Q: What does r²SCAN give for TaMnCu6 [P4/mmm] (on the lattice of TaMnNi6)?
A: The density of states within about 0.2 eV of the Fermi level is 0.765 states/eV per atom, the spin polarisation near the Fermi level is -19.01 %, the largest spin moment on one atom is 3.946 μB and the orbital moment of the most magnetic element is 0.006 μB.

Task: estimate the PBEsol result for Ga2AlP3 [Cm] (ordered Cm structure with 50% unlike-atom pairs).
Answer: energy relative to the Cm order with 44% unlike pairs 0.225 meV/atom

Q: What does PBEsol give for K2ZrBr5Cl [I4mm]?
A: The formation energy is -1.8 eV/atom.

Task: estimate the r²SCAN result for zinc-blende CaAs.
Answer: density 2.526 g/cm³, mean distance to the nearest neighbour 2.907 Å, lattice constant a 6.712 Å and shortest distance from Ca to another atom 2.907 Å